Simulation summary

Crystal; Space group; Method; Result
orthorhombic Mg2RuIrP2; Ibam, orthorhombic; r2SCAN; "quadrupole coupling size (Ru) 25.9 MHz; highest NQR line (Ru) 6.99 MHz; field gradient Vzz (P) -5.83 ×10²¹ V/m²; field gradient's asymmetry (P) 0.13"
monoclinic Na3ScRh2O6; C2/m, monoclinic; r2SCAN; "nearest neighbours (Rh–O) 2.08 Å; nearest neighbours (Sc–O) 2.12 Å; nearest neighbours (Na–O) 2.32 Å"
triclinic Tl2SrCrCl6; P-1, triclinic; r2SCAN+U+rVV10; "other spins edge below the valence band top 2.00 eV; other spins edge above the conduction band bottom 0.67 eV"
monoclinic CrSnSe3; P2_1/m, monoclinic; r2SCAN+rVV10; "log moment slope with log volume 0.34; hydrostatic bulk modulus 34.0 GPa"
orthorhombic W2RuIr; Pmma, orthorhombic; r2SCAN; states at the Fermi level 0.73 per eV per atom
monoclinic BiSbTe3; P2_1/m, monoclinic; r2SCAN+rVV10; "electron mass (along b) 0.10 m_e; electron mass (normal to the ab plane) 0.19 m_e; electron mass (along a) 0.74 m_e"
ScNiIn; P-62m; r2SCAN; "absorption of a small sphere in water (400 to 700 nm) 15 μm²/μm³; absorption of a small sphere in water (700 to 1350 nm) 5.5 μm²/μm³"
cubic LaScMgGa; F-43m, cubic; r2SCAN; "mean Bader basin volume (La) 26.4 Å³; mean Bader basin volume (Sc) 15.9 Å³; mean Bader basin volume (Mg) 20.1 Å³; mean Bader basin volume (Ga) 35.0 Å³"
triclinic U2Np3O10; P-1, triclinic; r2SCAN+U; formation energy -3.68 eV per atom
orthorhombic TiMnB3; Cmcm, orthorhombic; r2SCAN; "states at the Fermi level per eV per atom of its element (Ti 3d) 0.35; states at the Fermi level per eV per atom of its element (Mn 3d) 0.53; states at the Fermi level per eV per atom of its element (B 2p) 0.057"
orthorhombic K4AuBr3; Cmmm, orthorhombic; r2SCAN+rVV10; "elastic constant (C11) 28.1 GPa; elastic constant (C12) 3.9 GPa; elastic constant (C13) 19.1 GPa; elastic constant (C22) 43.1 GPa; elastic constant (C23) 3.7 GPa; elastic constant (C33) 27.5 GPa"
orthorhombic ScCo6Al5; Cmmm, orthorhombic; r2SCAN; states at the Fermi level 0.20 per eV per atom
cubic Cu6GaO8; Fm-3m, cubic; r2SCAN; "field gradient Vzz (Cu) 1.58 ×10²¹ V/m²; field gradient's asymmetry (Cu) 0.29; quadrupole coupling size (Cu) 8.42 MHz; highest NQR line (Cu) 4.27 MHz; field gradient Vzz (Ga) 4.59 ×10²¹ V/m²; field gradient's asymmetry (Ga) 0.74"
Co2O3F; Cmce; r2SCAN+U; "largest spin moment within a sphere 2.84 μB; best other order less best altermagnet -69 meV per magnetic atom"
La12Ir6Sn; Im-3; r2SCAN; states at Fermi level with spin-orbit coupling 0.53 per eV per atom
monoclinic CrCl2F4; C2/m, monoclinic; HSE06; theoretical band gap 0.00 eV